Computed values

Mg2ZrTi (space group P4mm) / HSE / calculated bandgap: 0.0 eV
Zn3In2Se6 (space group R3), Hg substituting for In (site 2 of 2), 1 in 6 / HSE (remark: doubtful: it includes the strain energy of another functional's geometry) / substitution energy E_sub: 2.2 eV
MgSnAt4 (space group C2/m) / LDA / average volume per atom: 39 Å³/atom
CsZnAs (space group C2/m) / r2SCAN+SOC / electron band mass: 0.27 m₀